AlB2-type TaB2 (P6/mmm, #191) by r²SCAN → density of states within about 0.4 eV of the Fermi level 0.312 states/eV per atom
ordered AlP0.25Sb0.25As0.5 (Cm, #8) by GGA-PBE → bulk modulus 65 GPa
ordered LiMg0.5Cd0.5Ag2 (R-3m, #166), Al at the Cd position, 1/4 substitution by GGA-PBE → lattice constant a 4.622 Å, lattice constant c 22.61 Å, mean distance from the doped site to its 8 nearest neighbours 2.729 Å, change in volume per atom -1.474 %
TiVSi4 (Amm2), (010) surface, 6.9 Å film by GGA-PBE → work function 4.59 eV
(11-20)-oriented Al2CS surface (R3m, #160), film thickness 6.9 Å by GGA-PBEsol → electron affinity 3.82 eV
Zr5AlSn3 (P63/mcm, #193) by PET-MAD-S 1.6 (machine-learned potential) → formation energy -0.67 eV/atom
Bi4O4Cl3Br (Amm2), neutral Br interstitial, 24-atom cell, from the pure elements by LDA (remark: doubtful: it includes the strain energy of another functional's geometry) → formation energy 0.81 eV
(010)-oriented NbW2MoSi8 surface (Cmmm, #65), film thickness 11.9 Å by r²SCAN (remark: doubtful: it includes the strain energy of another functional's geometry) → surface energy 2.40 J/m2
PdSi (P213) by GGA-PBE → density of states within about 0.2 eV of the Fermi level 0.321 states/eV per atom
HfSSe, neutral Hf vacancy in a sheet, 36-atom supercell, referenced to the pure elements by PET-OMat-S (machine-learned potential) → formation energy 7.34 eV
(11-20)-oriented CoCuSi4 surface (R-3m, #166), film thickness 5.8 Å by GGA-PBEsol → mean distance to the nearest neighbour 2.324 Å, distance between the film's outermost nuclei 4.028 Å, shortest distance between two atoms 2.261 Å
TaPbSe2 (P-6m2, #187) by GGA-PBE (remark: doubtful) → density of states within about 0.4 eV of the Fermi level 0.392 states/eV per atom
ScCu2AlO4 (C2/m, #12) by LDA → electron effective mass 0.68 m_e
TiMoTe4 (P-6m2, #187) by TPSS → density of states within about 0.4 eV of the Fermi level 0.403 states/eV per atom
(110)-oriented RuFe2Ni surface (P4/mmm, #123), film thickness 4.2 Å by AM05 (remark: doubtful: it includes the strain energy of another functional's geometry) → surface energy 2.58 J/m2
Sb2S3 (C2/m) by LDA (remark: doubtful: it includes the strain energy of another functional's geometry) → formation energy -0.33 eV/atom [experiment: Sb2S3 (amorphous, orange): formation enthalpy = -36 kcal/mol (298 K)]
ordered ZnSe0.5Te0.5 (Cm, #8), neutral interstitial O, 32-atom supercell at -1.5% equibiaxial strain parallel to (11-20), pure elements as reservoirs by MACE-MPA-0 (machine-learned potential) → formation energy -0.26 eV
(001)-oriented LaTiGe2 surface (Cmcm, #63), film thickness 8.3 Å by LDA → density of states within about 0.2 eV of the Fermi level 1.080 states/eV per atom
zinc blende GaN (F-43m, #216), Eu at the Ga position, 1/16 substitution by GGA-PBE → substitution energy 0.98 eV
ordered Bi2Se2.5Te0.5 (C2/m, #12), two-dimensional (2D) nanosheet, 2-layer slab by LDA → electron affinity 5.34 eV
ordered LiCl0.8Br0.2 (I4/mmm, #139), neutral Li vacancy (next to 6 Cl), 50-atom supercell, referenced to the pure elements by LDA (remark: doubtful: it includes the strain energy of another functional's geometry) → formation energy 4.97 eV
HfSi2N4 (R3m, #160) by LDA → mean electronic relative permittivity 7.121, long-wavelength refractive index (mean over directions) 2.669, birefringence (extraordinary less ordinary index) 0.162
AlBNSb (P-6m2, #187) by PBE+D3(BJ) (remark: doubtful) → density of states within about 0.4 eV of the Fermi level 0.094 states/eV per atom
In3TeSeS (Cm, #8) by PET-MAD-S 1.6+D3(BJ) (machine-learned potential) → lowest optical phonon at the zone centre (negative if imaginary) 34.71 cm⁻¹